First-principles data

orthorhombic LaInO3 [Pnma], species: CO2 by r2SCAN -> energy liberated on incorporation of CO2 1.78 eV per molecule, gravimetric CO2 uptake in the first step 7.3 %